## tetragonal Cu2SnGaP4 (space group I-4, no. 82)
DFT (r2SCAN) results
300 K lattice-scattering resistivity in the basal plane: 33.47 μΩ-cm
phonon-limited electrical resistivity ρc at 300 K: 25.91 μΩ-cm
λep: 0.542
conduction-electron mean free path at 300 K: 7.398 nm

## tetragonal ordered Ba0.5Sr0.5Zn (space group P4/mmm, no. 123)
DFT (r2SCAN) results
300 K lattice-scattering resistivity in the basal plane: 28.37 μΩ-cm
phonon-limited electrical resistivity ρc at 300 K: 39.68 μΩ-cm
λep: 0.476
conduction-electron mean free path at 300 K: 5.518 nm